Simulation summary

transition-state theory on rev-vdW-DF2//r²SCAN+rVV10 gives MoO2Cl2 adsorbed on amorphous MoO₃ surface bearing 4.1 OH groups per square nanometer, a model of the native oxide on Mo metal (slab cell with a surface area of 1.46 nm²) (remark: not checked against measurements; one patch of a glass that a learned potential made) an Arrhenius E_des for intact molecular desorption at 250 °C of 0.65 eV, a log10(k_des/s⁻¹) for molecular desorption at 150 °C of 9.9, a log10(k_des/s⁻¹) for molecular desorption at 250 °C of 11.4, a log10(k_des/s⁻¹) for molecular desorption at 350 °C of 12.4 and a log10(k_des/s⁻¹) for molecular desorption at 450 °C of 13.0. PW6B95-D3(BJ)//ωB97X-D3(BJ) gives the gas-phase protolysis BCl3 + N2H4 → BCl2NHNH2 + HCl an enthalpy change of the reaction at 298 K of -62.1 kJ mol⁻¹. r²SCAN-D4/SMD//B3LYP-D4 predicts that the aqueous oxidation of the Si-H bond of Si(NH2)3-H (a cluster model of hydrogen-rich nitride or polysilazane) by H2O2 (3 further explicit waters, etchant at 1 mol/L, multistep oxidation) (remark: this method missed its lab check) has a Gibbs free energy change from the separated reactants to the fourth intermediate (an adduct) at 25 °C of -40.4 kJ mol⁻¹, a Gibbs energy of the fifth transition state relative to the separated reactants (H-O forms, Si-H breaks, O-O breaks and H transfer, 25 °C) of -28.4 kJ/mol and a Gibbs energy ΔG of the post-reactive complex relative to the reactants at infinite separation (25 °C) of -471.8 kJ mol⁻¹. HSE06 predicts that Ca-Nb co-doped wurtzite GaN with 33.3% Ca and 16.7% Nb on the cation sites (0 GPa, Ga₂₄Ca₁₆Nb₈N₄₈ quasirandom supercell, single configuration) (remark: not checked against measurements) has a stiffened longitudinal acoustic velocity along c of 4.63 km s⁻¹. HSE06 on r²SCAN+rVV10 geometries gives a free-standing (111) film of 2 cation layers cut from monoclinic (P21/c) HfO2 (with 4 H2O taken up on each face per 49 Å² cell) (remark: not checked against measurements) a total energy referenced to the bulk monoclinic (P21/c) crystal and isolated H₂O molecules at T = 0 K of -55.8 meV per cation. r2SCAN gives an H atom (neighbours Zn at 1.75 Å (which has 3 O), In at 2.11 Å (5 O), Zn at 2.20 Å (4 O); nearest O at 2.74 and 2.93 Å) at an O vacancy holding one H (charge 0; as H on metal; the missing O was bonded to 1 In and 3 Zn; nearest metals Zn at 1.9 Å, Zn at 2.2 Å, In at 2.2 Å, Zn at 2.4 Å and Zn at 3.2 Å) in amorphous 2:1:3 indium-gallium-zinc oxide (remark: a learned potential made the glass; it may ionize in a larger cell; this form is never the stable one in HSE06) an integrated s spin density within the atom's PAW sphere of 0.004 electrons. r²SCAN+rVV10 gives initially bare wurtzite ZnO (10-10) (4.5 nm⁻² O → S) (A = 1.34 nm² per surface cell) a broken back-bond count per simulation cell of 0.0. PBE0-D3(BJ) gives the gas-phase reaction Si(OMe)3(Me-amd) → Si(OMe)2(Me-amd) + OMe (Me-amd: N,N'-dimethylacetamidinato) (remark: not checked against measurements) a bond-breaking enthalpy at 298 K of 427.2 kJ mol⁻¹ and a ΔS of reaction at T = 298 K and p = 1 bar of 181 J/(mol K). transition-state theory on r²SCAN+rVV10 predicts that the reaction Hf-O + HCl → Hf-Cl + H-O of one molecule with one Hf-O bond in HfSiO₄ (amorphous) (for one 2.11 Å Hf–O linkage taken as typical, its attacked Hf having 6 bonds to O and its outgoing O having 1 to Si and 2 to Hf, at 92° and 135° to the linkage) (remark: not checked against measurements; a learned potential made the glass; may be several orders of magnitude too high; the search is unsure in glasses with a metal; the attacked bond doesn't fully break; no tunnelling or back reaction) has a log₁₀ of the elementary-step rate constant in s⁻¹ once the molecule has reached the bond, at 25 °C of 12.3 and a lg r at 25 °C (reaction frequency r per bond in s⁻¹, gas uptake equilibrated at 1 bar) of -12.6. PBEsol predicts that polar orthorhombic (Pca21) ZrO2 with Y on 6.25% of the cation sites and compensating vacancies on 1.56% of the O sites ((001) film at +1% biaxial strain, one quasi-random Zr30Y2O63 cell, uniform polarization reversal with the polar and spacer layers swapping roles) (remark: not checked against measurements) has an energy barrier for polarization reversal of 29.9 meV per formula unit, a ΔE between final and initial polarization states, E_final − E_initial, with dopants kept on their original sites of 13.4 meV per formula unit and a spontaneous polarisation along c, taken as half the switched charge of 45.2 μC/cm2. RPBE//rev-vdW-DF2 predicts that C5H5 adsorbed on the Al/Sc-terminated Al₃Sc(111) surface (lateral cell area: 1.16 nm²) (remark: not checked against measurements) has an E_f per adsorbate at 0.9 nm⁻² (average, referenced to CH₄(g) and H₂(g)) of 5.83 eV, an E_f per adsorbate at 1.7 nm⁻² (average, referenced to CH₄(g) and H₂(g)) of 5.96 eV and an E_f per adsorbate at 2.6 nm⁻² (average, referenced to CH₄(g) and H₂(g)) of 6.10 eV. r²SCAN+rVV10 gives Ir ad-cluster of 6 atoms on Pt(111) (minimum-energy surface-parallel geometry) a minimum Ir–Ir distance within the cluster of 2.52 Å, a shortest adsorbate–Pt(surface) distance of 2.58 Å, a cluster net charge from Bader analysis of 0.34 e, a net spin magnetization of the cluster by Hirshfeld partitioning of 2.7 μB and a cluster–substrate binding energy excluding the relaxation of the detached cluster (positive = bound) of 15.75 eV. rev-vdW-DF2 predicts that the H₂O + I → HI + OH reaction with all species adsorbed on Ru(0001) (remark: not checked against measurements) has a reaction energy E_rxn, non-interacting separate adsorbates of 1.89 eV. PBE0-D3(BJ)//ωB97X-D3(BJ) predicts that IrCl(PF₃)₂(g) dissociating to IrCl(PF₃)(g) and PF₃(g) (remark: not checked against measurements; includes a large, rough spin-orbit shift) has a BDE at 0 K of 2.62 eV. r2SCAN predicts that interstitial H in amorphous In-Ga-Zn oxide (In:Ga:Zn = 5:1:6) (remark: a learned potential made the glass; not checked against measurements; in r2SCAN it would probably ionise first at some sites) has a σ(Ea,min) over sites for a single metal-to-metal H hop, q = -1 of 0.37 eV. r²SCAN on r²SCAN+rVV10 geometries predicts that a T-phase (P42/nmc) Hf₀.₅Zr₀.₅O₂ (001) film with 6 layers of metal ions and vacuum on both sides (clean (2×1) surface unit cell, Hf planes alternating with Zr planes, indexed to a 3.6 × 3.6 × 5.2 Å bulk cell) (remark: not checked against measurements) has an E(parent bulk) − E(monoclinic P21/c bulk) of 113.7 meV per cation. r²SCAN + Boltzmann transport predicts that fcc Al(111) with 0.75 ML of Al adatoms on random lattice sites (arithmetic mean, n = 2 samples, simulation cell 111 Å² in area) (remark: this method missed its lab check) has a 1 - p (0 for a specular surface) of 0.889 and a resistivity increase due to surface scattering times film thickness, per surface, for thick films of 8.42 μΩ cm nm. RPBE//rev-vdW-DF2 gives EtCpH* on Mo(110) (EtCpH: 1-ethylcyclopentadiene) (remark: the same calculation in rev-vdW-DF2 missed its lab check on binding energies) a Gibbs adsorption energy within the harmonic approximation at 200 °C and 10 Pa of 0.58 eV, a Gibbs adsorption energy within the harmonic approximation at 300 °C and 10 Pa of 0.89 eV and a Gibbs adsorption energy within the harmonic approximation at 400 °C and 10 Pa of 1.19 eV. optB88-vdW//rev-vdW-DF2 gives the elementary step RhCl(CO)₂* + AlCl₂* → Rh(CO)₂* + AlCl₃* on Al/Rh-terminated RhAl(110) (remark: this method puts whole depositions too far uphill) a reaction energy E_rxn, non-interacting separate adsorbates of -0.61 eV. r²SCAN + dilute-defect thermodynamics predicts that a native Al interstitial in platinum dialuminide in Fm-3m (non-split, open-site interstitial, lowest E_f of those found) (remark: not checked against measurements) has an E_f^eff (300 °C, stoichiometric) of 0.50 eV, an effective defect formation energy E_f,eff from the local Arrhenius slope of concentration at 300 °C, off-stoichiometric with 0.2 at.% excess Al of 0.01 eV and an effective defect formation energy E_f,eff from the local Arrhenius slope of concentration at 300 °C, off-stoichiometric with 0.2 at.% excess Pt of 0.75 eV. RPBE ΔSCF on r²SCAN+rVV10 geometries gives a C atom (in C5H4N; bonded to H, N and C) of reacted pyridine (split into C5H4N (on Ir and O) and H (on Ir)) on Ir(111), with a quarter layer of O in fcc hollows (2×2) (coverage 0.98 per nm²) (remark: not checked against measurements; other products may be lower) a core-level C 1s binding-energy shift (relative to C bonded to H, N and C in gaseous pyridine, after adding the adsorbate-free surface's work function) of -1.14 eV. HSE06 on r²SCAN geometries gives a Ga atom (neighbours O at 1.87, 1.88 and 1.89 Å; H at 1.56 Å; nearest metal Ga at 2.97 Å; 1.56 Å from the defect) at an O vacancy holding two H (charge +1; as two H on metals; the missing O was bonded to 1 In, 1 Ga and 2 Zn; nearest metals Ga at 1.7 Å, Zn at 1.9 Å, Zn at 2.3 Å, In at 2.8 Å and Zn at 3.5 Å) in amorphous 1:3:2 indium-gallium-zinc oxide (remark: a learned potential made the glass; this form is never the stable one in HSE06) an integrated s spin density within the atom's PAW sphere of 0.004 electrons, a p spin population ρp inside the atom's PAW sphere of 0.006 electrons and a local d spin magnetization in the PAW sphere of 0.002 electrons. HSE06 on r²SCAN geometries predicts that a Zn atom (bonded to 4 O at 1.96 to 2.02 Å) in amorphous Ga-Zn oxide (Ga:Zn = 1:5) (defect-free, quenched sample 2) (remark: such values missed their lab check; a learned potential made the glass) has an electric quadrupole interaction constant C_Q(⁶⁷Zn) of -14.6 MHz. transition-state theory on PBE0-D3(BJ) gives the gas-phase reaction B(OtBu)3 + H2O → B(OH)(OtBu)2 + tBuOH (remark: not checked against measurements; the barrier from the reactants' complex may be much higher) a log10 of the rate per molecule in s⁻¹ at a co-reactant partial pressure of 100 Pa and 200 °C of -8.0, a log10 of the rate per molecule in s⁻¹ at a co-reactant partial pressure of 100 Pa and 300 °C of -6.2 and a log10 of the rate per molecule in s⁻¹ at a co-reactant partial pressure of 100 Pa and 400 °C of -4.9.